Computed values

## amorphous InGaZnO4, O atom (bonded to 3 In; 3.20 Å from the defect) at an O vacancy (charge +2; the missing O was bonded to 2 In and 1 Ga; nearest metals In at 2.3 Å, Ga at 2.9 Å, In at 3.0 Å, Ga at 3.7 Å and Ga at 3.8 Å)
HSE06 on r2SCAN geometries results
remark: such values missed their lab check; a learned potential made the glass; the sign means little, as η is near 1
¹⁷O quadrupolar coupling constant C_Q: 4.52 MHz